Calculated properties

crystal & space group & system & theory & remark & result \\
\hline
amorphous mixed oxide of indium, gallium and zinc in the atomic proportions 3:1:2 & - & O atom (neighbours Ga at 1.94 Å (which has 6 O), Zn at 1.99 Å (5 O), In at 2.05 Å (3 O), Zn at 2.33 Å (5 O); 3.69 Å from the defect) at an O vacancy (charge +1; the missing O was bonded to 1 In, 2 Ga and 1 Zn; nearest metals In at 1.8 Å, Ga at 2.1 Å, Zn at 2.1 Å, Ga at 2.2 Å and In at 3.8 Å) & HSE06 on r2SCAN geometries & not checked against measurements; a learned potential made the glass; it may ionize in a larger cell; this form is never the stable one in HSE06 & ¹⁷O isotropic hyperfine coupling constant -29.8 MHz; principal ¹⁷O hyperfine coupling constant of smallest magnitude -22.3 MHz; oxygen-17 principal hyperfine parameter A of intermediate magnitude -22.4 MHz; largest-magnitude principal value of the ¹⁷O hyperfine tensor -44.7 MHz \\
methylated amorphous SiO2 with 2.8 × 10¹⁴ Si-CH3/cm² and 1.4 × 10¹⁴ OH/cm² (SiOCH model) & - & reaction RuCpEt(CO)2 → Ru(C5H5)Et(CO)* + CO (RuCpEt(CO)2 = dicarbonyl(cyclopentadienyl)(ethyl)ruthenium) at a full inhibitor layer of acetic acid (bound by AcOH + OH* → C2H3O2* + H2O; 0.7 per nm²), 1.45 nm² cell, gas at 10 Pa & transition-state theory on optB88-vdW//r2SCAN+rVV10 & not checked against measurements; from a constrained structure, not a true saddle; one patch of a glass that a learned potential made; the slab may have a lower form; with estimated vibrations & log10 of the net rate per site in s⁻¹ at 150 °C, for this reaction in the absence of competing ones -18.6; log10 of the net rate per site in s⁻¹ at 250 °C, for this reaction in the absence of competing ones -15.4; log10 of the net rate per site in s⁻¹ at 350 °C, for this reaction in the absence of competing ones -13.2 \\
Mg-Zr codoped zincblende GaN with 16.7% and 16.7% of the cations replaced, respectively & - & stress-free, one quasi-random Ga32Mg8Zr8N48 cell & r2SCAN+rVV10 & - & average volume per cation 24.43 Å³ \\
hydrogen-covered AlN(0001) & - & reaction NH2(g) + H* → NH3(g) (abstraction by a radical) at a surface Al atom, H on three top atoms in four, 1.00 nm² cell & r2SCAN+rVV10 & this method missed its lab check on barriers; no saddle was found & activation barrier from the start of the path 0.00 eV; effective energy barrier including the desorption step (largest climb from any state to any later state) 2.67 eV \\
amorphous indium-zinc oxide (5:1 In:Zn) & - & Zn atom (bonded to 4 O at 1.93 to 2.03 Å), defect-free, quenched sample 1 & HSE06 on r2SCAN geometries & such values missed their lab check; a learned potential made the glass & C_Q(⁶⁷Zn) 22.1 MHz \\
gas-phase dissociative electron attachment e⁻ + GeMe2Br → GeMe2 + Br⁻ & - & - & ωB97M-V//ωB97X-D3(BJ) & not checked against measurements; a structure keeps a stray imaginary mode & thermochemical threshold at 0 K -0.78 eV \\
amorphous In-Ga-Zn oxide (In:Ga:Zn = 1:3:2) & - & O atom (bonded to 2 Ga and 1 Zn at 1.86 to 1.98 Å), defect-free, quenched sample 5 & LAK on r2SCAN geometries & such values missed their lab check; a learned potential made the glass & ¹⁷O quadrupole coupling C_Q (eQV_zz/h) 4.88 MHz \\
amorphous In-Ga oxide (In:Ga = 1:1) & - & O atom (bonded to 2 In and 1 Ga; 2.94 Å from the defect) at interstitial H (charge -1; as H on metal; nearest metals Ga at 1.6 Å, Ga at 2.5 Å, Ga at 2.5 Å, In at 2.9 Å and Ga at 3.2 Å) & DFT-r2SCAN & such values missed their lab check; a learned potential made the glass; usually not the lowest form at this charge & ¹⁷O quadrupole coupling C_Q (eQV_zz/h) 4.97 MHz; quadrupolar asymmetry 0.58 \\
gaseous Ir(O2CH)⁻ & - & rearranged, anion of: (formato)iridium & ωB97M-V//ωB97X-D3(BJ) & a ground state's spin is unsure & lowest-energy spin multiplicity 2 \\
Al3Zr & I4/mmm & Si on Al's site, the 4d Al site, D023 structure & DFT-PBEsol & not checked against measurements & formation energy relative to the most stable Si site in the extreme Al-rich limit, where a native defect has zero formation energy 0.19 eV; formation energy relative to the most stable Si site in the extreme Zr-rich limit, where a native defect has zero formation energy 0.19 eV; ΔE_f relative to the most stable Si site (midpoint chemical potentials) 0.19 eV \\
bare Cu(111) & - & reaction Ru(tmm)(CO)3 → Ru(tmm)(CO)2* + CO* (Ru(tmm)(CO)3 = tricarbonyl(trimethylenemethane)ruthenium) at a full inhibitor layer of acetylacetone (enol) (bound by Hacac → C5H7O2* + ½ H2; 2.7 per nm²), 1.48 nm² cell & optB88-vdW//r2SCAN+rVV10 & not checked against measurements; the inhibitors move aside, over an unknown barrier & reaction energy before product desorption, relative to the separated reactants -0.42 eV \\
aqueous-phase [MoO(H2O)5]2+ & - & octahedral, singlet & B3LYP-D4/C-PCM with 12 explicit outer waters & a structure keeps a stray imaginary mode & average Mo=O bond length 1.679 Å; average molybdenum–water bond length 2.177 Å; average number of hydrogen bonds donated to outer-sphere water molecules 9.7; ⟨n_HB⟩ accepted from outer-shell waters 1 \\
gaseous InCl(OH)⁻ & - & singlet, anion of: chloro(hydroxo)indium & ωB97X-D3(BJ) & - & zero-point vibrational energy 0.360 eV \\
atomic Al(ads) on the Al/Ni-terminated (211) plane of CsCl-type NiAl & - & ideal cut & DFT-r2SCAN & not checked against measurements & harmonic TST attempt frequency for the hop across [01-1] 3.0 THz; modulus of the imaginary normal-mode frequency at the saddle-point configuration, across [01-1] 2.7 THz \\
ZrO2:Ge (6.25 cat%) in the monoclinic P21/c phase & - & clamped to the polar phase's (001) plane at +2% biaxial strain, in its own lowest orientation, one quasi-random Zr30Ge2O64 cell & HSE06 on r2SCAN+rVV10 geometries & not checked against measurements & calculated E_g (counting any defect levels) 5.22 eV \\
(100)-oriented Si0.5Ge0.5 with a 2×1 surface whose dimer atoms each carry one F & - & etch step (*GeF)(*Si)2SiF + HF(g) → (*GeF)(*Si)SiF2 + *SiH (HF breaking the Si-Si back bond), at the Si that starts bonded to F at 1.60, Si at 2.35, Si at 2.36 and Ge at 2.47 Å, whose 2.36 Å bond breaks, 1.22 nm² cell & r2SCAN+rVV10 & this method missed its lab check on barriers; one random arrangement of the alloy & activation barrier relative to the adsorbed reactants 1.64 eV; transition-state energy relative to the separated reactants 1.05 eV; back-reaction barrier 1.99 eV \\
amorphous HfO2 surface with an OH density of 6.7 nm⁻² & - & tetrakis(dimethylamido)hafnium adsorbed on a full inhibitor layer of butylphosphonic acid (bound by BuPO3H2 + OH* → PC4H10O3* + H2O; 3.3 per nm²), 1.19 nm² cell & transition-state theory on r2SCAN+rVV10 & not checked against measurements; one patch of a glass that a learned potential made; with estimated vibrations & molecular desorption activation energy from the local Arrhenius slope at 250 °C 0.67 eV; log₁₀ of the Arrhenius prefactor for desorption of the intact molecule, in s⁻¹, at 250 °C 19.1; common logarithm of k_des in s⁻¹ for the molecularly adsorbed species leaving intact at 150 °C 11.1; common logarithm of k_des in s⁻¹ for the molecularly adsorbed species leaving intact at 250 °C 12.6 \\
pristine Ru(0001) & - & reaction [C5H6O2]H* + Ta(NMe2)5 → [C5H6O2]Ta(NMe2)4* + HNMe2 (Ta(NMe2)5 = pentakis(dimethylamido)tantalum) at a full inhibitor layer of acetylacetone (enol) (bound by Hacac → C5H7O2* + ½ H2; 2.5 per nm²), less one molecule per cell,, 1.57 nm² cell, gas at 10 Pa & transition-state theory on rev-vdW-DF2//r2SCAN+rVV10 & not checked against measurements; with estimated vibrations & Arrhenius activation energy for reaction from the adsorbed state (250 °C) 0.40 eV; log k (base 10, k in s⁻¹) for the surface reaction from the adsorbed state at 250 °C 5.2; common logarithm of the rate coefficient for the reverse process (per second) at 250 °C 5.4; activation energy from the local Arrhenius slope for gaseous product desorption at 250 °C 0.81 eV; log10(k_des/s⁻¹) of the gaseous product at 250 °C 9.3; log10 of the reaction probability per impingement at T = 250 °C -6.6 \\
elementary step RhCl(PF3)2* + Al* → Rh(PF3)2* + AlCl* on Rh(111) & - & - & harmonic transition-state theory on optB88-vdW//rev-vdW-DF2 & the same calculation in rev-vdW-DF2 missed its lab check on barriers; a lower minimum than the products' lies just after the saddle & log10 of the reverse rate coefficient in s⁻¹ per surface site at 300 °C, for unit coverages of the reacting species 6.4 \\
Y-doped tetragonal (P42/nmc) ZrO2 with Y on 6.25% of cation sites and compensating vacancies on 1.56% of O sites & - & clamped to the polar phase's (001) plane at -3% biaxial strain, in its own lowest orientation, one quasi-random Zr30Y2O63 cell & HSE06 on r2SCAN+rVV10 geometries & not checked against measurements & calculated E_g (counting any defect levels) 5.43 eV \\
interstitial Ga atom in amorphous hydrogenated silicon carbonitride, a-SiCN:H, containing 21 at.% H & - & charge +1, mean over cells' lowest sites & DFT-r2SCAN & this method missed its lab check; the glass is a bond-switching model; the guest binds to a flaw of the glass in some cells & minimum interatomic distance to Ga 1.87 Å \\
bare Mo(110) surface & - & Si atom (bonded to 2 H and N, and to 2 Mo of the surface; one of 2 alike) of intact adsorbed trisilylamine, coverage 0.89 per nm² & r2SCAN on r2SCAN+rVV10 geometries & partly dissociated, with a bond stretched by over 18%; at best metastable, as a reacted form is lower & initial-state Bader charge of Si (no core hole) 1.98 e; final-state Bader charge of Si, including the core-hole charge 1.06 e; Bader electrons gained by the adsorbate upon core-hole creation (overestimates the charge transfer) 1.23 \\
zinc-blende ZnSe & F-43m & interstitial Cl & DFT-r2SCAN & - & net atomic charge of Cl from Bader analysis, defect charge state +1 -0.47 e; net atomic charge of Cl from Bader analysis, defect charge state -1 -0.70 e \\
V_O–N complex near the a-SiO2/a-InGaZnO4 interface, model 2 & - & 1.2 Å into the amorphous InGaZnO4 from interface 1 & DFT-HSE06 & one site in one model; the defect moves or rebonds away from this site; a nearby site is lower; a lower structure may be missing; an unsure charge correction; not checked against measurements & N binding energy with E_F at the valence band edge of a-InGaZnO4 (free-atom reference, positive = bound) 2.69 eV \\
perovskite SrTiO3 with 1 La for Sr and 1 Sc for Ti in 8 formula units & - & one quasi-random cell, stress-free & DFT (LDA) & not checked against measurements & ΔE_f w.r.t. 0.875 SrTiO3 + 0.125 LaScO3 (both perovskite) 26.1 meV per formula unit \\
first transition state in the aqueous cleavage of the Si-Si bond of SiH2(OH)-SiH2BH3⁻ (a cluster model of boron-doped silicon) by HF & - & 3 further explicit waters, etchant at 1 mol/L, associative path; at this point: Si-F forms and 2 H transfers & B3LYP-D4/C-PCM & - & Si–Si(leaving group) distance 2.354 Å; imaginary-mode frequency ν_i (magnitude) 545 cm-1; Si-F distance (forming bond) 2.183 Å; angle between the incoming and leaving groups at the reaction center 83 ° \\
low-density a-InGaZnO4 (ρ = 5.24 g/cm³) & - & Zn atom (bonded to 4 O at 1.85 to 2.10 Å), defect-free, quenched sample 4 & LAK on r2SCAN geometries & such values missed their lab check; a learned potential made the glass & C_Q(⁶⁷Zn) 29.1 MHz \\
amorphous In-Ga-Zn oxide (In:Ga:Zn = 1:1:2) & - & Ga atom (bonded to 4 O; 3.83 Å from the defect) at an O vacancy (charge 0; the missing O was bonded to 1 Ga and 3 Zn; nearest metals Ga at 1.4 Å, Zn at 1.7 Å, Zn at 2.0 Å, Zn at 2.2 Å and In at 2.9 Å) & DFT-r2SCAN & such values missed their lab check; a learned potential made the glass & ⁷¹Ga quadrupolar coupling constant C_Q -13.8 MHz; quadrupolar asymmetry 0.67 \\
amorphous mixed oxide of indium, gallium and zinc in the atomic proportions 4:2:3 & - & O atom (bonded to 2 In, 1 Ga and 1 Zn; 3.99 Å from the defect) at interstitial H (charge +1; as a hydroxyl; nearest metals Zn at 2.5 Å, In at 2.6 Å, Ga at 2.6 Å, In at 3.3 Å and Ga at 3.4 Å) & LAK on r2SCAN geometries & such values missed their lab check; a learned potential made the glass; includes a lasting rearrangement of the glass & ¹⁷O quadrupole coupling C_Q (eQV_zz/h) 2.66 MHz \\
non-polar orthorhombic (Pbcn) HfO2 with Si on 6.25% of the cation sites & - & clamped to the polar phase's (111) plane at +1% biaxial strain, in its own lowest orientation, one quasi-random Hf30Si2O64 cell & DFT-PBEsol & not checked against measurements & calculated E_g (counting any defect levels) 4.67 eV \\
the transition state of the gas-phase reaction CoCp(CO)2 + SiCl(OSiH3)3 → CoCl(CO)2 + Si(OSiH3)3(cyclo[CHCHCHCHCH]) & - & singlet path; second reactant: a molecular model of a chloride; surface modeled: silica & ωB97X-D3(BJ) & - & breaking cobalt–carbon bond distance 2.07 Å; bond order (Mayer) of the Co–C bond undergoing cleavage 2.12; breaking silicon–chlorine bond distance 2.75 Å; bond order (Mayer) of the Si–Cl bond undergoing cleavage 0.34; Co-Cl distance (forming bond) 3.19 Å; Mayer bond order of the forming Co-Cl bond 0.09 \\
Ta-doped m-ZrO2 (space group P21/c), 12.5% Ta and 3.12% charge-compensating vacancies on the cation sites & - & stress-free, one quasi-random Zr27Ta4O64 cell & r2SCAN+rVV10 & - & effective coordination number around Ta 5.9; average bond distance of Ta to its bonded neighbors 2.015 Å; effective coordination number around Zr 6.7; average bond distance of Zr to its bonded neighbors 2.138 Å; effective coordination number around O 3.3; average bond distance of O to its bonded neighbors 2.120 Å \\